Relaxed structures from a DFT study of interstitial Cu at the threading mixed (a+c) dislocation in ZnO (P63mc)

They can include metastable forms and reference structures, such as a clean host or a free molecule. Learned potentials proposed many of the starting structures, and made any amorphous part.

The defect in the dipole's cell (CuO336Zn336, charge +1), relaxed in r2SCAN:
673
Lattice="19.4025 -19.5811 2.2742 19.1206 19.5811 -3.3933 0 0 10.4225" pbc="T T T"
O 21.9 9.296 -1.964
O 17.102 12.117 -2.007
O 23.561 12.118 -1.991
O 20.355 12.1 -1.928
O 15.688 15.007 -1.943
Zn 28.361 7.476 -1.76
O 18.952 14.905 -1.816
O 22.164 14.919 -1.817
Zn 13.807 10.31 -1.681
Zn 26.733 10.242 -1.612
O 17.714 17.736 -1.573
O 20.915 17.712 -1.593
Zn 15.465 13.069 -1.463
Zn 25.158 7.478 -1.421
Zn 17.022 10.211 -1.431
Zn 23.521 10.253 -1.389
Zn 25.191 13.053 -1.406
Zn 26.887 4.737 -1.348
Zn 18.692 7.419 -1.317
Zn 21.952 7.452 -1.282
Zn 20.285 10.221 -1.331
Zn 18.731 13.004 -1.293
Zn 21.974 13.032 -1.282
Zn 20.509 4.667 -1.109
Zn 23.733 4.68 -1.141
Zn 17.374 15.829 -1.145
Zn 20.571 15.822 -1.111
Zn 28.896 2.107 -1.002
Zn 35.806 0.932 -0.905
Zn 32.532 1.175 -0.857
Zn 25.736 1.925 -0.89
Zn 19.347 18.633 -0.862
Zn 19.343 1.909 -0.83
Zn 22.54 1.906 -0.832
O 32.91 4.739 -0.651
Zn 30.42 -0.436 -0.557
Zn 24.457 -0.878 -0.512
Zn 27.569 -0.818 -0.505
O 11.659 1.899 -0.548
O 8.468 1.952 -0.527
Zn 34.581 3.708 -0.401
O 7.233 4.716 -0.297
Zn 26.466 -3.667 -0.169
Zn 13.01 0.564 -0.233
O 10.562 4.64 -0.141
O 9.035 7.49 -0.099
Zn 3.683 0.922 0.034
Zn 6.871 0.936 0.005
Zn 10.04 0.881 -0.013
O 29.872 4.759 0.04
O 10.695 10.339 0.034
Zn 28.337 -6.455 0.13
Zn 17.011 -3.749 0.138
Zn 29.613 -3.564 0.061
Zn 5.604 3.742 0.24
O 12.31 7.407 0.151
O 28.263 7.522 0.206
Zn 8.848 3.722 0.294
O 13.959 4.421 0.338
O 13.866 10.335 0.314
Zn 31.585 -6.294 0.44
Zn 7.37 6.55 0.423
O 26.661 10.289 0.356
Zn 12.132 3.58 0.5
Zn 31.575 4.009 0.46
O 15.47 7.38 0.472
O 25.12 7.479 0.547
O 15.514 13.136 0.524
O 12.336 -4.743 0.63
O 26.859 4.697 0.618
Zn 10.601 6.48 0.587
Zn 29.933 6.626 0.63
O 17.055 10.241 0.556
O 20.281 10.245 0.648
O 23.484 10.281 0.584
O 25.125 13.113 0.567
Zn 15.567 -6.589 0.679
O 18.717 7.411 0.668
O 21.949 7.444 0.694
O 18.726 13.061 0.689
O 21.937 13.082 0.695
O 10.738 -7.508 0.799
O 33.972 -1.589 0.763
O 17.246 4.56 0.766
O 23.744 4.641 0.834
Zn 12.23 9.296 0.774
Zn 28.331 9.377 0.819
O 17.293 15.892 0.835
O 20.53 4.624 0.876
Zn 13.825 6.338 0.921
Zn 13.797 12.22 0.932
O 20.512 15.886 0.87
Zn 14.037 -3.941 1.038
O 29.003 1.958 0.97
Zn 33.774 -3.467 1.146
O 35.811 1.048 1.073
O 32.591 1.317 1.095
O 25.8 1.849 1.093
Zn 26.772 6.591 1.095
Zn 15.393 9.278 1.059
Zn 25.123 9.347 1.131
O 19.27 18.692 1.113
O 7.593 -7.48 1.185
Zn 12.416 -6.603 1.217
O 9.3 -4.699 1.205
O 16.163 1.727 1.169
O 19.369 1.835 1.156
O 22.581 1.846 1.151
Zn 28.489 3.831 1.182
Zn 17.071 6.479 1.244
Zn 18.656 9.298 1.246
Zn 17.075 12.101 1.208
Zn 23.571 12.126 1.248
Zn 15.579 3.631 1.344
Zn 23.577 6.535 1.325
Zn 21.91 9.322 1.272
Zn 20.345 12.099 1.303
Zn 15.632 14.922 1.33
Zn 10.816 -9.356 1.404
O 30.605 -0.535 1.351
Zn 20.342 6.524 1.37
Zn 18.911 14.879 1.424
Zn 22.143 14.901 1.421
O 6.214 -4.645 1.467
O 11.333 -1.955 1.503
O 14.918 -1.374 1.542
O 18.107 -1.019 1.548
O 21.321 -0.96 1.488
O 24.524 -0.952 1.466
O 27.689 -0.919 1.461
Zn 35.643 -0.847 1.521
Zn 18.892 3.729 1.547
Zn 25.363 3.738 1.489
O 8.18 -1.828 1.648
Zn 22.154 3.736 1.579
O 34.519 3.859 1.558
Zn 20.889 17.677 1.639
Zn 9.252 -6.582 1.701
O 4.989 -1.838 1.75
Zn 32.502 -0.635 1.671
O 12.967 0.591 1.721
Zn 17.699 17.657 1.667
Zn 10.947 -3.842 1.756
O 23.325 -3.749 1.773
O 26.586 -3.737 1.819
Zn 27.466 1.019 1.809
O 20.112 -3.761 1.851
Zn 17.815 0.907 1.916
Zn 20.985 0.949 1.892
Zn 24.205 0.959 1.865
Zn 30.733 1.574 1.907
Zn 34.243 1.952 1.884
O 23.368 -14.877 1.96
O 21.886 -6.551 2.023
O 25.131 -6.534 1.992
O 29.914 -3.645 2.047
O 3.7 0.963 2.015
O 6.896 0.985 1.984
O 10.058 0.956 1.958
O 20.146 -14.888 2.053
O 21.899 -12.115 2.115
O 25.15 -12.093 2.075
O 23.561 -9.326 2.092
O 26.827 -9.297 2.127
O 28.403 -6.47 2.116
O 16.951 -3.887 2.098
Zn 7.835 -3.716 2.084
Zn 14.851 0.634 2.09
O 20.326 -9.353 2.208
O 18.677 -6.601 2.219
Zn 4.655 -3.724 2.232
Zn 22.933 -1.85 2.205
Zn 26.128 -1.834 2.214
Zn 29.35 -1.722 2.224
O 5.623 3.788 2.224
O 16.958 -14.868 2.284
O 18.677 -12.113 2.301
Zn 19.745 -1.861 2.264
Zn 13.049 -1.454 2.325
Zn 9.838 -0.969 2.334
O 31.371 3.66 2.299
O 8.888 3.789 2.284
Zn 19.89 -18.682 2.371
O 31.676 -6.278 2.439
Zn 16.573 -1.977 2.363
Zn 6.611 -0.917 2.425
O 7.389 6.587 2.405
O 17.103 -9.346 2.487
Zn 21.739 -4.651 2.515
Zn 24.948 -4.632 2.486
Zn 3.406 -0.932 2.486
O 12.215 3.684 2.503
Zn 21.784 -15.868 2.557
O 15.479 -12.098 2.641
O 15.478 -6.557 2.644
Zn 28.228 -4.559 2.619
Zn 33.055 4.63 2.627
O 10.642 6.517 2.574
O 29.851 6.518 2.598
Zn 18.598 -15.885 2.7
Zn 23.54 -13.05 2.678
Zn 25.194 -10.232 2.724
Zn 23.519 -7.444 2.665
Zn 26.758 -7.407 2.699
Zn 18.613 -4.702 2.697
Zn 11.739 1.749 2.672
Zn 5.31 1.891 2.704
Zn 8.508 1.882 2.706
Zn 20.326 -13.07 2.788
Zn 21.974 -10.265 2.771
Zn 28.438 -10.216 2.817
Zn 20.334 -7.48 2.788
Zn 2.117 1.865 2.751
O 12.275 9.298 2.77
O 28.258 9.309 2.785
O 13.912 -9.322 2.909
Zn 30.019 -7.338 2.878
O 13.839 -3.671 2.889
Zn 7.251 4.684 2.928
O 13.881 6.336 2.925
O 13.868 12.202 2.933
Zn 17.144 -13.063 3.048
Zn 18.769 -10.269 2.968
O 33.443 -3.55 3.022
O 12.313 -12.07 3.123
Zn 17.153 -7.481 3.086
Zn 31.582 -4.373 3.051
Zn 10.543 4.591 3.071
O 26.701 6.505 3.064
Zn 9.007 7.478 3.119
O 15.44 9.258 3.055
O 25.082 9.306 3.1
O 12.326 -6.515 3.185
Zn 15.494 -4.668 3.189
O 28.362 3.675 3.153
O 17.108 6.439 3.234
O 18.676 9.281 3.229
O 21.899 9.297 3.248
Zn 10.644 10.326 3.246
O 17.104 12.112 3.199
O 23.559 12.121 3.22
Zn 15.586 -10.259 3.321
Zn 30.031 4.702 3.29
O 20.34 6.48 3.35
O 23.539 6.477 3.299
O 20.351 12.105 3.283
O 15.626 14.991 3.304
O 10.731 -9.294 3.371
O 15.644 3.553 3.351
Zn 12.243 7.385 3.359
O 18.909 14.917 3.408
O 22.148 14.924 3.397
Zn 13.993 -13.009 3.491
O 35.511 -0.847 3.483
O 25.291 3.648 3.462
O 18.902 3.662 3.536
Zn 13.843 4.412 3.518
Zn 28.357 7.48 3.453
Zn 13.815 10.291 3.534
Zn 13.997 -7.477 3.552
O 32.434 -0.622 3.634
O 22.122 3.663 3.559
Zn 26.731 10.244 3.599
O 17.698 17.715 3.646
O 20.901 17.713 3.619
O 9.163 -6.508 3.668
O 10.803 -3.705 3.719
Zn 15.411 7.36 3.685
Zn 12.405 -10.226 3.775
O 24.141 0.871 3.845
O 27.375 0.91 3.797
Zn 25.157 7.477 3.789
Zn 17.025 10.208 3.779
Zn 23.52 10.254 3.822
Zn 15.465 13.054 3.762
Zn 25.189 13.054 3.805
Zn 12.507 -4.681 3.88
O 17.776 0.835 3.892
O 20.943 0.87 3.871
O 30.661 1.368 3.879
O 34.228 2.067 3.862
Zn 26.888 4.729 3.862
Zn 18.693 7.418 3.893
Zn 21.952 7.452 3.929
Zn 20.284 10.224 3.879
Zn 18.724 13.009 3.916
Zn 21.971 13.035 3.93
Zn 10.837 -7.458 4.046
Zn 33.87 -1.811 4.011
Zn 17.207 4.609 3.975
O 7.738 -3.634 4.056
O 14.773 0.579 4.05
Zn 20.511 4.665 4.102
Zn 23.735 4.677 4.069
Zn 17.283 15.82 4.074
Zn 20.543 15.824 4.096
O 4.583 -3.656 4.208
O 19.698 -1.935 4.241
O 22.896 -1.921 4.182
O 26.104 -1.91 4.19
O 29.3 -1.854 4.203
Zn 28.892 2.088 4.234
O 16.578 -2.105 4.339
O 12.959 -1.317 4.287
O 9.742 -0.876 4.32
Zn 35.797 0.939 4.289
Zn 25.748 1.912 4.315
Zn 19.322 18.625 4.346
O 19.895 -18.629 4.352
Zn 7.634 -7.461 4.431
O 6.529 -0.841 4.405
Zn 32.587 1.231 4.402
Zn 16.146 1.858 4.38
Zn 19.347 1.906 4.381
Zn 22.547 1.901 4.378
O 21.788 -15.823 4.536
Zn 9.333 -4.724 4.454
O 21.685 -4.696 4.489
O 24.928 -4.67 4.467
O 3.335 -0.868 4.464
Zn 30.653 -0.532 4.539
O 23.497 -7.453 4.641
O 28.252 -4.599 4.606
O 32.916 4.756 4.576
O 18.583 -15.811 4.673
O 23.538 -13.015 4.655
O 21.947 -10.247 4.744
O 25.196 -10.213 4.703
O 26.775 -7.411 4.685
O 18.518 -4.764 4.664
Zn 6.208 -4.66 4.709
Zn 11.252 -2.076 4.745
Zn 21.301 -0.889 4.716
Zn 24.494 -0.887 4.696
Zn 27.663 -0.833 4.705
O 2.053 1.916 4.726
O 5.258 1.945 4.682
O 8.467 1.949 4.684
O 11.659 1.897 4.663
O 20.302 -13.03 4.76
O 28.464 -10.204 4.805
O 20.274 -7.493 4.756
Zn 14.886 -1.299 4.774
Zn 18.091 -0.91 4.771
Zn 34.603 3.751 4.829
O 18.715 -10.258 4.936
O 30.068 -7.356 4.876
Zn 8.143 -1.877 4.88
O 7.232 4.712 4.913
O 17.09 -13.013 5.013
Zn 23.302 -3.687 4.998
Zn 26.537 -3.669 5.031
Zn 4.961 -1.872 4.982
Zn 13.011 0.563 4.978
Zn 18.349 -17.702 5.138
O 17.058 -7.52 5.052
O 15.335 -4.78 5.143
O 31.677 -4.399 5.097
Zn 20.114 -3.682 5.083
O 10.561 4.635 5.07
O 9.031 7.479 5.111
Zn 23.413 -14.906 5.194
Zn 25.112 -6.487 5.222
Zn 29.824 -3.543 5.217
Zn 3.681 0.92 5.247
Zn 6.87 0.934 5.217
Zn 10.04 0.88 5.198
O 10.685 10.31 5.243
Zn 20.222 -14.915 5.296
Zn 25.158 -12.094 5.305
O 15.498 -10.285 5.286
Zn 23.57 -9.298 5.326
Zn 21.893 -6.497 5.258
Zn 28.363 -6.44 5.344
Zn 17.015 -3.75 5.349
O 29.852 4.773 5.254
Zn 21.94 -12.114 5.354
Zn 20.367 -9.324 5.449
Zn 26.807 -9.279 5.351
O 12.309 7.397 5.362
O 28.26 7.528 5.418
Zn 17.072 -14.898 5.523
O 13.882 -13.071 5.456
Zn 18.753 -12.116 5.543
O 13.887 -7.53 5.516
Zn 18.717 -6.544 5.463
Zn 5.603 3.739 5.452
Zn 8.847 3.72 5.506
O 13.959 4.417 5.549
O 13.868 10.313 5.531
Zn 31.612 -6.356 5.61
Zn 7.367 6.544 5.635
O 26.66 10.291 5.567
O 12.313 -10.283 5.74
Zn 17.171 -9.352 5.731
Zn 12.132 3.577 5.712
Zn 31.554 4.02 5.651
O 15.472 7.372 5.684
O 12.336 -4.742 5.841
O 26.853 4.699 5.829
Zn 10.599 6.475 5.799
Zn 29.931 6.638 5.846
O 25.118 7.48 5.757
O 17.058 10.233 5.767
O 23.484 10.281 5.795
O 15.511 13.101 5.75
O 25.124 13.113 5.778
Zn 15.567 -12.141 5.886
Zn 15.568 -6.588 5.89
O 18.718 7.408 5.879
O 21.948 7.444 5.905
O 20.282 10.244 5.859
O 18.727 13.056 5.899
O 21.937 13.082 5.907
O 10.738 -7.507 6.01
O 33.858 -1.747 6.003
O 17.245 4.558 5.977
O 23.74 4.643 6.044
Zn 12.228 9.283 5.986
Zn 28.329 9.381 6.032
Zn 33.342 -3.678 6.11
O 20.528 4.624 6.087
Zn 13.825 6.333 6.134
O 17.28 15.893 6.063
O 20.51 15.886 6.078
Zn 13.998 -9.365 6.155
Zn 14.038 -3.939 6.248
O 28.972 1.958 6.207
Zn 13.795 12.192 6.163
O 35.803 1.003 6.267
O 25.785 1.852 6.299
Zn 26.77 6.593 6.304
Zn 15.399 9.268 6.272
Zn 25.123 9.348 6.342
O 19.29 18.696 6.324
Zn 12.413 -12.121 6.366
O 7.591 -7.479 6.396
Zn 12.416 -6.602 6.428
O 9.297 -4.698 6.416
O 32.624 1.2 6.382
O 16.161 1.726 6.381
O 19.367 1.835 6.367
O 22.574 1.847 6.361
Zn 28.483 3.836 6.4
Zn 17.083 12.092 6.423
O 30.608 -0.597 6.498
Zn 17.073 6.476 6.456
Zn 23.576 6.537 6.536
Zn 18.66 9.294 6.457
Zn 21.911 9.322 6.483
Zn 20.347 12.097 6.514
Zn 23.572 12.126 6.459
Zn 15.574 14.931 6.46
Zn 10.814 -9.355 6.615
Zn 35.549 -0.912 6.623
Zn 15.578 3.63 6.555
Zn 20.343 6.523 6.581
Zn 18.904 14.878 6.618
Zn 22.141 14.902 6.628
O 6.207 -4.642 6.679
O 11.331 -1.954 6.714
O 21.317 -0.959 6.697
O 24.514 -0.95 6.673
O 27.672 -0.916 6.673
Zn 25.357 3.74 6.697
O 14.917 -1.374 6.752
O 18.105 -1.019 6.758
Zn 18.891 3.728 6.758
Zn 22.151 3.737 6.789
O 34.525 3.833 6.786
Zn 20.901 17.674 6.847
Zn 9.251 -6.582 6.912
O 8.177 -1.827 6.86
Zn 32.459 -0.757 6.927
O 12.966 0.592 6.932
Zn 17.73 17.658 6.861
Zn 10.945 -3.841 6.967
O 23.317 -3.749 6.98
O 26.561 -3.742 7.019
O 4.983 -1.837 6.961
Zn 27.435 1.013 7.022
Zn 30.717 1.498 7.026
O 18.27 -17.657 7.108
O 20.11 -3.76 7.061
Zn 17.813 0.907 7.127
Zn 20.981 0.949 7.102
Zn 24.195 0.958 7.073
Zn 34.263 1.923 7.095
O 23.369 -14.879 7.171
O 21.886 -6.551 7.233
O 25.127 -6.538 7.202
O 29.856 -3.648 7.206
O 3.697 0.962 7.226
O 6.895 0.986 7.195
O 10.057 0.957 7.169
O 20.15 -14.886 7.266
O 21.901 -12.115 7.326
O 25.149 -12.096 7.285
O 23.56 -9.328 7.302
O 26.824 -9.304 7.335
O 28.401 -6.485 7.332
O 16.951 -3.886 7.309
Zn 7.83 -3.716 7.295
Zn 14.85 0.633 7.302
O 20.329 -9.35 7.418
O 18.678 -6.6 7.43
Zn 4.645 -3.723 7.442
Zn 22.926 -1.852 7.412
Zn 26.113 -1.841 7.411
Zn 29.329 -1.718 7.416
O 5.622 3.787 7.436
O 16.976 -14.846 7.49
O 18.685 -12.104 7.511
Zn 19.742 -1.861 7.474
Zn 13.047 -1.454 7.535
Zn 9.836 -0.968 7.545
O 31.373 3.63 7.484
O 8.888 3.79 7.495
Zn 19.887 -18.688 7.584
O 31.663 -6.398 7.612
Zn 16.572 -1.977 7.574
Zn 6.606 -0.917 7.636
O 7.389 6.587 7.618
O 17.105 -9.342 7.698
Zn 21.735 -4.652 7.726
Zn 24.933 -4.637 7.694
Zn 3.396 -0.934 7.696
O 12.215 3.686 7.715
Zn 21.785 -15.871 7.769
Zn 28.191 -4.566 7.799
Zn 33.045 4.617 7.821
O 10.642 6.519 7.786
O 29.857 6.513 7.812
Zn 18.601 -15.882 7.914
Zn 23.539 -13.053 7.889
O 15.481 -12.091 7.852
Zn 25.191 -10.235 7.934
Zn 23.516 -7.447 7.877
Zn 26.751 -7.414 7.908
O 15.478 -6.555 7.854
Zn 18.612 -4.701 7.909
Zn 11.738 1.75 7.884
Zn 5.307 1.89 7.916
Zn 8.506 1.883 7.917
Zn 20.328 -13.068 8
Zn 21.974 -10.265 7.983
Zn 28.427 -10.231 8.03
Zn 20.334 -7.478 8
Zn 2.11 1.861 7.961
O 12.272 9.306 7.983
O 28.26 9.306 7.998
O 13.912 -9.319 8.121
Zn 29.996 -7.381 8.106
Zn 31.452 -4.512 8.067
O 13.839 -3.669 8.1
O 33.4 -3.624 8.117
Zn 7.25 4.683 8.14
O 13.879 6.34 8.137
Zn 18.773 -10.262 8.18
O 13.836 12.244 8.168
Zn 17.151 -13.046 8.26
O 12.309 -12.064 8.333
Zn 17.153 -7.477 8.297
Zn 10.543 4.593 8.282
O 26.701 6.509 8.273
Zn 9.008 7.478 8.332
O 15.432 9.27 8.269
O 25.083 9.306 8.311
O 12.326 -6.514 8.396
Zn 15.494 -4.666 8.401
O 28.369 3.692 8.37
O 17.105 6.443 8.446
O 18.673 9.283 8.441
Zn 15.588 -10.252 8.533
Zn 30.057 4.692 8.495
O 23.539 6.479 8.51
Zn 10.642 10.334 8.461
O 10.729 -9.291 8.582
O 35.567 -0.82 8.615
O 15.643 3.555 8.562
O 20.338 6.481 8.561
Zn 12.243 7.391 8.571
Zn 13.992 -12.99 8.706
O 18.9 3.665 8.748
O 25.292 3.656 8.671
Zn 13.843 4.415 8.73
Zn 13.997 -7.474 8.764
O 22.12 3.667 8.771
O 9.162 -6.507 8.88
O 10.803 -3.704 8.931
Zn 15.408 7.368 8.896
Zn 12.404 -10.221 8.986
O 32.324 -0.908 8.966
O 27.363 0.928 9.013
O 30.646 1.298 9.012
Zn 12.507 -4.679 9.091
Zn 34.065 -1.847 9.128
O 17.774 0.836 9.104
O 20.938 0.873 9.082
O 24.134 0.878 9.056
O 34.197 1.992 9.074
Zn 17.205 4.612 9.186
Zn 10.837 -7.455 9.257
O 7.738 -3.633 9.267
O 14.772 0.58 9.262
O 4.583 -3.656 9.419
O 22.873 -1.922 9.391
O 26.048 -1.919 9.392
O 29.196 -1.845 9.402
O 16.574 -2.105 9.55
O 19.689 -1.936 9.451
O 12.958 -1.315 9.497
O 9.742 -0.874 9.531
O 19.891 -18.638 9.564
Zn 7.634 -7.459 9.643
O 6.531 -0.84 9.615
Zn 16.144 1.861 9.591
O 21.785 -15.827 9.748
Zn 9.333 -4.723 9.665
O 21.668 -4.701 9.7
O 24.886 -4.685 9.675
Cu 31.884 -2.644 9.733
O 3.341 -0.866 9.674
O 28.14 -4.627 9.794
O 18.576 -15.831 9.887
O 23.535 -13.019 9.866
O 25.191 -10.221 9.914
O 23.487 -7.462 9.853
O 26.756 -7.428 9.893
O 18.511 -4.766 9.875
Zn 6.207 -4.66 9.92
Zn 21.286 -0.886 9.929
O 2.056 1.919 9.937
O 5.26 1.947 9.893
O 20.298 -13.038 9.973
O 21.942 -10.253 9.955
O 28.464 -10.202 10.019
O 20.268 -7.498 9.968
Zn 11.252 -2.075 9.957
Zn 14.883 -1.299 9.986
Zn 18.084 -0.908 9.983
O 18.712 -10.263 10.148
O 30.062 -7.341 10.106
O 31.398 -4.419 10.093
Zn 8.144 -1.877 10.091
O 17.088 -13.023 10.226
Zn 23.276 -3.686 10.213
Zn 4.964 -1.872 10.192
Zn 18.329 -17.729 10.341
O 17.056 -7.523 10.264
Zn 20.103 -3.681 10.296
Zn 23.41 -14.91 10.406
Zn 25.1 -6.496 10.434
O 15.333 -4.782 10.354
Zn 20.215 -14.925 10.505
Zn 25.155 -12.1 10.518
O 15.497 -10.29 10.498
Zn 23.565 -9.305 10.538
Zn 21.887 -6.501 10.47
Zn 21.936 -12.12 10.566
Zn 26.8 -9.289 10.566
Zn 17.076 -14.906 10.741
O 13.882 -13.077 10.668
Zn 20.364 -9.328 10.661
O 13.886 -7.532 10.728
Zn 18.714 -6.546 10.675
Zn 18.751 -12.121 10.756
Zn 17.17 -9.355 10.943
O 12.313 -10.285 10.951
Zn 15.566 -12.146 11.099
Zn 13.998 -9.366 11.367
Zn 12.417 -12.121 11.581
O 18.265 -17.661 12.316
